First-principles data

IrH(PF3)4(ads) → IrH(PF3)3(ads) + PF3(ads) on IrSi(011) with Si termination, axes b < a < c
functional: rev-vdW-DF2
TS Ir···P distance (bond cleavage): 2.98 Å
modulus of the imaginary harmonic frequency of the transition structure on a rigid slab: 44 1/cm
net adsorbate charge at the transition state from Bader analysis: -0.61 e
zero-point energy correction to the forward activation energy: -0.06 eV

IrH(PF3)4* dissociation into IrH(PF3)3* and PF3* on P-precovered Ir(111) (5.0 P/nm²), slab cell with a surface area of 1.61 nm²
functional: rev-vdW-DF2
TS Ir···P distance (bond cleavage): 2.54 Å
modulus of the imaginary harmonic frequency of the transition structure on a rigid slab: 83 1/cm
net adsorbate charge at the transition state from Bader analysis: 0.26 e
zero-point energy correction to the forward activation energy: -0.03 eV